Calculated properties

Crystal & Space group & Method & Result \\
\hline
RbCsBrCl & F$\bar{4}$3m & r2SCAN+rVV10 & density of states effective mass for electrons 0.34 mₑ; electron effective density of states (Nc) at 300 K 5e+18 per cm³; energy difference between the first and second conduction bands 0.42 eV; effective mass of a hole (m*$_h$) 2.4 mₑ; m$_{dh}$* 8.5 mₑ; 300 K effective density of valence-band states N$_V$ 6.2e+20 per cm³ \\
MnCs$_2$Te$_2$ & Ibam & r2SCAN + spin-orbit coupling & magnetocrystalline anisotropy K 0.045 MJ/m³; MCA energy 0.060 meV per magnetic atom \\
YOI & P4/nmm & r2SCAN + spin-orbit coupling & spin splitting ΔE$_{VB}$ 0.00 meV; spin-splitting coefficient α$_{VB}$ 0.00 eV Å; conduction-band spin splitting 0.00 meV; linear spin-splitting coefficient of the conduction band 0.00 eV Å \\
NaTaS2 & P63/mmc & r²SCAN & absolute value of the nuclear quadrupole coupling constant of tantalum 590 MHz; highest NQR transition frequency for Ta 126 MHz; EFG tensor eigenvalue V$_{zz}$ for S -1.07 ×10²¹ V/m²; EFG asymmetry parameter η at the S site 0.00; absolute value of the nuclear quadrupole coupling constant of sulfur 1.80 MHz; highest NQR transition frequency for S 0.899 MHz \\